First-principles data

Within r2SCAN, Ag at the Σ11 (113)[1-10] symmetric tilt grain boundary in bcc Mo (substituting for Mo 1.5 Å from the boundary plane, one solute atom per 0.99 nm²) (remark: this method missed its lab check) is found to have a segregation energy ΔE_seg from a bulk Mo substitutional site (negative if bound) of -0.54 eV.